DFT results

Formula & System & Theory & Remark & Calculated mean energy of the minority-spin impurity band in the gap (above the valence band edge) [eV] & Calculated bottom of the minority-spin impurity band in the gap (above the valence band edge) [eV] & Calculated top of the minority-spin impurity band in the gap (above the valence band edge) [eV] & Filling of the minority-spin impurity band in the gap [%] & Share on In of the minority-spin impurity band in the gap [%] & Share on In's neighbors of the minority-spin impurity band in the gap [%] \\
\hline
4H-SiC (space group P6₃mc) with 0.781% of the Si atoms replaced by In (3.8×10²⁰ cm⁻³) & periodically repeated neutral dopants, h site coordinated by 4 C, r2SCAN lattice constants of the pristine host, site symmetry 3m, no SOC & TASK on r2SCAN geometries & not checked against measurements; another form is close in energy, and other methods may prefer it; its carriers are neither clearly free nor bound; the valence band edge is ill-defined & 0.10 & -0.02 & 0.17 & 43 & 10 & 25 \\